Crystal & Symmetry & System & Theory & Remark & Result & lab value \\
\hline
PdSbTe & P2$_1$3, cubic & (001) surface, t$_{film}$ = 13.3 Å & DFT-r2SCAN & - & N(E) within ~0.2 eV of E$_F$ 0.410 states/eV per atom & - \\
V3B2 & P4/mbm & (100) surface, 8.5 Å film & DFT-r2SCAN & - & N(E) within ~0.2 eV of E$_F$ 0.625 states/eV per atom & - \\
SiC & P6$_3$/mmc, hexagonal & (10$\bar{1}$0) surface, t$_{film}$ = 7.5 Å & DFT-PBEsol & - & N(E) within ~0.2 eV of E$_F$ 0.428 states/eV per atom & - \\
RhCo2 & P-3m1 & (10-10) surface, 9.0 Å film & DFT-PBE & - & N(E) within ~0.2 eV of E$_F$ 1.314 states/eV per atom; near-E$_F$ spin polarization -48.18 %; highest spin moment of any atom 1.928 μ_B & - \\
CoNiGeSi & P2$_1$/m, monoclinic & (001) surface, t$_{film}$ = 17.6 Å & DFT-PBE & - & N(E) within ~0.2 eV of E$_F$ 0.535 states/eV per atom & - \\
HgZnBiBr & P3m1, trigonal & - & PBE+D3(BJ) & - & N(E) within ~0.2 eV of E$_F$ 0.197 states/eV per atom & - \\
NbMoAs$_2$ & Imm2, orthorhombic & (100) surface, t$_{film}$ = 6.7 Å & DFT-r2SCAN & - & N(E) within ~0.2 eV of E$_F$ 0.815 states/eV per atom & - \\
LiNiO$_2$ & I4$_1$/amd, tetragonal & (001) surface, t$_{film}$ = 8.3 Å & DFT-r2SCAN & - & N(E) within ~0.2 eV of E$_F$ 0.450 states/eV per atom & - \\
WReS3Te & P21/m & sheet, 2 layers & DFT (LDA) & - & N(E) within ~0.2 eV of E$_F$ 0.435 states/eV per atom & - \\
rock-salt CrTe & - & - & DFT-PBE & - & N(E) within ~0.2 eV of E$_F$ 0.435 states/eV per atom; ⟨v$_F$⟩ 6.972 10⁵ m/s; near-E$_F$ spin polarization 92.22 %; highest spin moment of any atom 3.756 μ_B & CrTe (NiAs type, P63/mmc): ordered moment 2.45 μB (for Cr) \\
VMoPt4 & C2/m & (100) surface, 16.8 Å film & DFT-PBE & - & N(E) within ~0.2 eV of E$_F$ 0.947 states/eV per atom & - \\
η-AuSn$_4$ & Ccce, orthorhombic & (001) surface, t$_{film}$ = 13.3 Å & DFT (LDA) & - & N(E) within ~0.2 eV of E$_F$ 0.571 states/eV per atom & - \\
Fe$_2$CoPd & P4/mmm, tetragonal & (110) surface, t$_{film}$ = 7.8 Å & WC & - & N(E) within ~0.2 eV of E$_F$ 0.855 states/eV per atom; near-E$_F$ spin polarization -56.89 %; highest spin moment of any atom 3.009 μ_B & - \\
Ta & Im-3m & (110) surface, 7.0 Å film & DFT-PBE & - & N(E) within ~0.2 eV of E$_F$ 1.287 states/eV per atom & - \\
L12 ScIr$_3$ & Pm$\bar{3}$m, cubic & (111) surface, t$_{film}$ = 11.2 Å & DFT-PBEsol & - & N(E) within ~0.2 eV of E$_F$ 1.035 states/eV per atom & - \\
TaS$_2$ & R$\bar{3}$m, rhombohedral & 2D form, thickness 1 layer & r2SCAN+rVV10 & - & N(E) within ~0.2 eV of E$_F$ 0.491 states/eV per atom & - \\
PtPdSi2 & Pmn21 & (010) surface, 11.1 Å film & DFT-PBEsol & - & N(E) within ~0.2 eV of E$_F$ 0.316 states/eV per atom & - \\
L12 NbCo$_3$ & Pm$\bar{3}$m, cubic & (111) surface, t$_{film}$ = 12.4 Å & vdW-DF-cx & - & N(E) within ~0.2 eV of E$_F$ 1.397 states/eV per atom & - \\
α-MoSi2 & I4/mmm & (001) surface, 7.8 Å film & DFT-PBEsol & - & N(E) within ~0.2 eV of E$_F$ 0.478 states/eV per atom & - \\
GaSn & - & (100) slab, roughly 11 Å in thickness, outermost Sn sites occupied by Ge & DFT-PBE & - & N(E) within ~0.2 eV of E$_F$ 0.488 states/eV per atom & - \\
CsCl-type ZrRu & - & (110) surface, t$_{film}$ = 9.1 Å & DFT (LDA) & - & N(E) within ~0.2 eV of E$_F$ 0.776 states/eV per atom & - \\
TaGe$_2$ & Fddd, orthorhombic & - & DFT-PBEsol & - & N(E) within ~0.2 eV of E$_F$ 0.398 states/eV per atom & - \\
Ir & - & (110) surface, t$_{film}$ = 4.1 Å & r2SCAN+rVV10 & doubtful & N(E) within ~0.2 eV of E$_F$ 1.657 states/eV per atom & - \\
YCuAs$_2$ & P4/nmm, tetragonal & (100) surface, t$_{film}$ = 3.9 Å & DFT-PBEsol & doubtful & N(E) within ~0.2 eV of E$_F$ 0.211 states/eV per atom & - \\